[r2SCAN meta-GGA] lutetium calcium oxyborate [Cm, #8]: root-mean-square displacement of boron atoms along a at 298 K = 0.079 Å, b-axis RMS displacement of B at 298 K = 0.082 Å, u_rms of B along c at 298 K = 0.082 Å, root-mean-square displacement of oxygen atoms along a at 298 K = 0.099 Å, b-axis RMS displacement of O at 298 K = 0.109 Å, u_rms of O along c at 298 K = 0.103 Å
[r2SCAN meta-GGA] Al2CoY [Cmcm, #63]: root-mean-square displacement of yttrium atoms along a at 298 K = 0.091 Å, b-axis RMS displacement of Y at 298 K = 0.076 Å, u_rms of Y along c at 298 K = 0.080 Å, root-mean-square displacement of cobalt atoms along a at 298 K = 0.072 Å, b-axis RMS displacement of Co at 298 K = 0.087 Å, u_rms of Co along c at 298 K = 0.072 Å
[r2SCAN meta-GGA] Lu2O6W [P2/c, #13]: root-mean-square displacement of oxygen atoms along a at 298 K = 0.077 Å, b-axis RMS displacement of O at 298 K = 0.075 Å, u_rms of O along c at 298 K = 0.072 Å
[r2SCAN meta-GGA] CaO6RhRu [P-31c, #163]: u_rms of Ca along c at 298 K = 0.085 Å, root-mean-square displacement of calcium perpendicular to the c axis at 298 K = 0.096 Å, u_rms of Rh along c at 298 K = 0.080 Å, root-mean-square displacement of rhodium perpendicular to the c axis at 298 K = 0.076 Å, u_rms of Ru along c at 298 K = 0.085 Å, root-mean-square displacement of ruthenium perpendicular to the c axis at 298 K = 0.072 Å
[r2SCAN+rVV10] Al2BaS6Sn [C2/c, #15]: root-mean-square displacement of tin atoms along a at 298 K = 0.119 Å, b-axis RMS displacement of Sn at 298 K = 0.104 Å, u_rms of Sn along c at 298 K = 0.094 Å, root-mean-square displacement of sulfur atoms along a at 298 K = 0.106 Å, b-axis RMS displacement of S at 298 K = 0.108 Å, u_rms of S along c at 298 K = 0.102 Å
[r2SCAN meta-GGA] In6AsO12 [R-3]: u_rms of In along c at 298 K = 0.075 Å, root-mean-square displacement of indium perpendicular to the c axis at 298 K = 0.081 Å, u_rms of As along c at 298 K = 0.065 Å, root-mean-square displacement of arsenic perpendicular to the c axis at 298 K = 0.065 Å, u_rms of O along c at 298 K = 0.082 Å, root-mean-square displacement of oxygen perpendicular to the c axis at 298 K = 0.090 Å
[r2SCAN meta-GGA] Lu2O5Ti [Pnma, #62]: root-mean-square displacement of oxygen atoms along a at 298 K = 0.078 Å, b-axis RMS displacement of O at 298 K = 0.072 Å, u_rms of O along c at 298 K = 0.078 Å
[r2SCAN+rVV10] BaSr2S3 [Immm]: root-mean-square displacement of barium atoms along a at 298 K = 0.095 Å, b-axis RMS displacement of Ba at 298 K = 0.089 Å, u_rms of Ba along c at 298 K = 0.095 Å, root-mean-square displacement of strontium atoms along a at 298 K = 0.094 Å, b-axis RMS displacement of Sr at 298 K = 0.099 Å, u_rms of Sr along c at 298 K = 0.093 Å
[r2SCAN+U] CoIrO6Pt [P-31c, #163]: u_rms of Co along c at 298 K = 0.082 Å, root-mean-square displacement of cobalt perpendicular to the c axis at 298 K = 0.069 Å, u_rms of Pt along c at 298 K = 0.063 Å, root-mean-square displacement of platinum perpendicular to the c axis at 298 K = 0.053 Å, u_rms of Ir along c at 298 K = 0.064 Å, root-mean-square displacement of iridium perpendicular to the c axis at 298 K = 0.053 Å
[r2SCAN meta-GGA] Ag2CuS4Sb [I-42m, #121]: u_rms of Ag along c at 298 K = 0.149 Å, root-mean-square displacement of silver perpendicular to the c axis at 298 K = 0.207 Å, u_rms of Cu along c at 298 K = 0.151 Å, root-mean-square displacement of copper perpendicular to the c axis at 298 K = 0.141 Å, u_rms of Sb along c at 298 K = 0.104 Å, root-mean-square displacement of antimony perpendicular to the c axis at 298 K = 0.100 Å
[r2SCAN+U] Ca2Co3O8 [P-1, #2]: root-mean-square displacement of calcium atoms along a at 298 K = 0.077 Å, b-axis RMS displacement of Ca at 298 K = 0.078 Å, u_rms of Ca along c at 298 K = 0.075 Å, root-mean-square displacement of cobalt atoms along a at 298 K = 0.055 Å, b-axis RMS displacement of Co at 298 K = 0.059 Å, u_rms of Co along c at 298 K = 0.062 Å
[r2SCAN+U] MnO6TeZn [P-31c, #163]: u_rms of Zn along c at 298 K = 0.085 Å, root-mean-square displacement of zinc perpendicular to the c axis at 298 K = 0.086 Å, u_rms of Mn along c at 298 K = 0.066 Å, root-mean-square displacement of manganese perpendicular to the c axis at 298 K = 0.055 Å, u_rms of Te along c at 298 K = 0.064 Å, root-mean-square displacement of tellurium perpendicular to the c axis at 298 K = 0.053 Å
[r2SCAN+rVV10] SbSe3Sn [P2_1/m, #11]: root-mean-square displacement of selenium atoms along a at 298 K = 0.131 Å, b-axis RMS displacement of Se at 298 K = 0.125 Å, u_rms of Se along c at 298 K = 0.118 Å
[r2SCAN meta-GGA] Mg2Se3O8 [C2/c]: root-mean-square displacement of magnesium atoms along a at 298 K = 0.099 Å, b-axis RMS displacement of Mg at 298 K = 0.091 Å, u_rms of Mg along c at 298 K = 0.086 Å, root-mean-square displacement of selenium atoms along a at 298 K = 0.101 Å, b-axis RMS displacement of Se at 298 K = 0.095 Å, u_rms of Se along c at 298 K = 0.100 Å
[r2SCAN meta-GGA] 2-manganese tetraphosphide [P-1, #2]: root-mean-square displacement of manganese atoms along a at 298 K = 0.050 Å, b-axis RMS displacement of Mn at 298 K = 0.049 Å, u_rms of Mn along c at 298 K = 0.049 Å, root-mean-square displacement of phosphorus atoms along a at 298 K = 0.058 Å, b-axis RMS displacement of P at 298 K = 0.060 Å, u_rms of P along c at 298 K = 0.059 Å
[r2SCAN+rVV10] Cs2Ge2S5 [C2/c]: root-mean-square displacement of sulfur atoms along a at 298 K = 0.164 Å, b-axis RMS displacement of S at 298 K = 0.161 Å, u_rms of S along c at 298 K = 0.164 Å
[r2SCAN+U] O9Ti4V2 [Cc, #9]: root-mean-square displacement of titanium atoms along a at 298 K = 0.065 Å, b-axis RMS displacement of Ti at 298 K = 0.065 Å, u_rms of Ti along c at 298 K = 0.063 Å, root-mean-square displacement of vanadium atoms along a at 298 K = 0.062 Å, b-axis RMS displacement of V at 298 K = 0.062 Å, u_rms of V along c at 298 K = 0.063 Å
[r2SCAN meta-GGA] InLa5S8 [I-4, #82]: u_rms of La along c at 298 K = 0.088 Å, root-mean-square displacement of lanthanum perpendicular to the c axis at 298 K = 0.095 Å, u_rms of In along c at 298 K = 0.141 Å, root-mean-square displacement of indium perpendicular to the c axis at 298 K = 0.131 Å, u_rms of S along c at 298 K = 0.093 Å, root-mean-square displacement of sulfur perpendicular to the c axis at 298 K = 0.103 Å
[r2SCAN+rVV10] GaPSe4 [I-4, #82]: u_rms of Ga along c at 298 K = 0.111 Å, root-mean-square displacement of gallium perpendicular to the c axis at 298 K = 0.111 Å, u_rms of P along c at 298 K = 0.099 Å, root-mean-square displacement of phosphorus perpendicular to the c axis at 298 K = 0.103 Å, u_rms of Se along c at 298 K = 0.130 Å, root-mean-square displacement of selenium perpendicular to the c axis at 298 K = 0.116 Å
[r2SCAN+U] GeIn2NiO6 [R3, #146]: u_rms of O along c at 298 K = 0.075 Å, root-mean-square displacement of oxygen perpendicular to the c axis at 298 K = 0.068 Å
[r2SCAN+U] CaNiO7P2 [P-1, #2]: root-mean-square displacement of phosphorus atoms along a at 298 K = 0.071 Å, b-axis RMS displacement of P at 298 K = 0.067 Å, u_rms of P along c at 298 K = 0.070 Å, root-mean-square displacement of oxygen atoms along a at 298 K = 0.091 Å, b-axis RMS displacement of O at 298 K = 0.087 Å, u_rms of O along c at 298 K = 0.091 Å
[r2SCAN meta-GGA] LaNiSi2 [Cmcm, #63]: root-mean-square displacement of silicon atoms along a at 298 K = 0.089 Å, b-axis RMS displacement of Si at 298 K = 0.071 Å, u_rms of Si along c at 298 K = 0.076 Å
[r2SCAN meta-GGA] KAgP2O6 [P21/c]: root-mean-square displacement of potassium atoms along a at 298 K = 0.153 Å, b-axis RMS displacement of K at 298 K = 0.146 Å, u_rms of K along c at 298 K = 0.149 Å, root-mean-square displacement of silver atoms along a at 298 K = 0.154 Å, b-axis RMS displacement of Ag at 298 K = 0.128 Å, u_rms of Ag along c at 298 K = 0.153 Å
[r2SCAN+rVV10] Ge2Se4Si [P2_1/c, #14]: root-mean-square displacement of germanium atoms along a at 298 K = 0.144 Å, b-axis RMS displacement of Ge at 298 K = 0.137 Å, u_rms of Ge along c at 298 K = 0.147 Å, root-mean-square displacement of silicon atoms along a at 298 K = 0.116 Å, b-axis RMS displacement of Si at 298 K = 0.117 Å, u_rms of Si along c at 298 K = 0.112 Å
[r2SCAN meta-GGA] painite (Al9BCaO18Zr): u_rms of Ca along c at 298 K = 0.168 Å, root-mean-square displacement of calcium perpendicular to the c axis at 298 K = 0.067 Å, u_rms of Al along c at 298 K = 0.053 Å, root-mean-square displacement of aluminum perpendicular to the c axis at 298 K = 0.058 Å, u_rms of Zr along c at 298 K = 0.050 Å, root-mean-square displacement of zirconium perpendicular to the c axis at 298 K = 0.049 Å
[r2SCAN+rVV10] S3Sr4Te [R-3m, #166]: u_rms of Sr along c at 298 K = 0.094 Å, root-mean-square displacement of strontium perpendicular to the c axis at 298 K = 0.093 Å, u_rms of Te along c at 298 K = 0.091 Å, root-mean-square displacement of tellurium perpendicular to the c axis at 298 K = 0.096 Å, u_rms of S along c at 298 K = 0.095 Å, root-mean-square displacement of sulfur perpendicular to the c axis at 298 K = 0.094 Å
[r2SCAN+rVV10] cesium triiodide [Pnma, #62]: root-mean-square displacement of cesium atoms along a at 298 K = 0.218 Å, b-axis RMS displacement of Cs at 298 K = 0.195 Å, u_rms of Cs along c at 298 K = 0.234 Å, root-mean-square displacement of iodine atoms along a at 298 K = 0.205 Å, b-axis RMS displacement of I at 298 K = 0.201 Å, u_rms of I along c at 298 K = 0.210 Å
[r2SCAN meta-GGA] Ba2CuO8PtY2 [Pnma, #62]: root-mean-square displacement of barium atoms along a at 298 K = 0.086 Å, b-axis RMS displacement of Ba at 298 K = 0.078 Å, u_rms of Ba along c at 298 K = 0.086 Å, root-mean-square displacement of yttrium atoms along a at 298 K = 0.064 Å, b-axis RMS displacement of Y at 298 K = 0.060 Å, u_rms of Y along c at 298 K = 0.063 Å
[r2SCAN meta-GGA] BiCu2O6P [Pnma, #62]: root-mean-square displacement of bismuth atoms along a at 298 K = 0.080 Å, b-axis RMS displacement of Bi at 298 K = 0.087 Å, u_rms of Bi along c at 298 K = 0.080 Å, root-mean-square displacement of copper atoms along a at 298 K = 0.093 Å, b-axis RMS displacement of Cu at 298 K = 0.071 Å, u_rms of Cu along c at 298 K = 0.081 Å
[r2SCAN+rVV10] CH3KN2O [Pbca, #61]: root-mean-square displacement of oxygen atoms along a at 298 K = 0.122 Å, b-axis RMS displacement of O at 298 K = 0.172 Å, u_rms of O along c at 298 K = 0.135 Å, root-mean-square displacement of nitrogen atoms along a at 298 K = 0.145 Å, b-axis RMS displacement of N at 298 K = 0.155 Å, u_rms of N along c at 298 K = 0.136 Å
[r2SCAN meta-GGA] AuBNi3Y [P6/mmm, #191]: u_rms of Y along c at 298 K = 0.106 Å, root-mean-square displacement of yttrium perpendicular to the c axis at 298 K = 0.079 Å, u_rms of Ni along c at 298 K = 0.070 Å, root-mean-square displacement of nickel perpendicular to the c axis at 298 K = 0.077 Å, u_rms of Au along c at 298 K = 0.065 Å, root-mean-square displacement of gold perpendicular to the c axis at 298 K = 0.074 Å
[r2SCAN meta-GGA] CrS6Y3 [Pnnm, #58]: root-mean-square displacement of yttrium atoms along a at 298 K = 0.084 Å, b-axis RMS displacement of Y at 298 K = 0.083 Å, u_rms of Y along c at 298 K = 0.069 Å, root-mean-square displacement of chromium atoms along a at 298 K = 0.073 Å, b-axis RMS displacement of Cr at 298 K = 0.073 Å, u_rms of Cr along c at 298 K = 0.074 Å